With DFT (r2SCAN), we obtain for a vacancy–O defect pair (VGa–OAs) in zincblende gallium(III) arsenide (space group F-43m) (charge -2) (remark: such values missed their lab check; one k-point can split like atoms by about 0.3 eV) an average change in arsenic 3d binding energy from its perfect-crystal value for 3 atoms 3.0 Å from the defect center (initial-state approximation) of -1.15 eV and an average change in arsenic 3d binding energy from its perfect-crystal value for 3 atoms 4.8 Å from the defect center (initial-state approximation) of -0.30 eV.
With DFT (r2SCAN), we obtain for O replacing As (OAs) in CuAu-I ordered In0.5Ga0.5As (In and Ga in alternate (001) planes (the real alloy is mostly random), charge +1) (remark: such values missed their lab check; one k-point can split like atoms by about 0.3 eV) an initial-state As 3d core-level shift ΔE_B with respect to the perfect crystal for the atom at 4.9 Å from the defect centre of 0.30 eV.